{"formula": "an extra Hf atom in amorphous W39Si23N38", "case": "relaxed from the largest voids, mean over sites", "xc": "r2SCAN meta-GGA", "remark": "this method missed its lab check; a learned potential made the glass; the glass settled further at some sites; other atoms move most in some hops; some hops don't start from their lowest state; single hops understate the barrier to diffusion", "minimum migration energy for one hop [eV]": 2.00}
{"formula": "an extra Ga atom in amorphous Pd80Si20", "case": "relaxed from the largest voids, mean over sites", "xc": "RPBE on r2SCAN geometries", "remark": "the same calculation in r2SCAN missed its lab check; a learned potential made the glass; other atoms move most in some hops; single hops understate the barrier to diffusion", "minimum migration energy for one hop [eV]": 0.75}